Crystal & Case & Functional & Negative of the adsorption enthalpy [kJ mol⁻¹] & Barrier to molecular transport through the crystal [RT] \\
\hline
CFI-framework SiO2 at 250 K and 1 bar & CF4, no co-adsorbates & PBE-D4 & 24.9 & 1.06 \\